{"compound": "FeNbSe4", "space_group": "Cm", "system": "-1% biaxial strain in the (100) plane", "method": "DFT-LDA", "remark": "doubtful: it includes the strain energy of another functional's geometry", "strain energy per atom [meV per atom]": 0.866}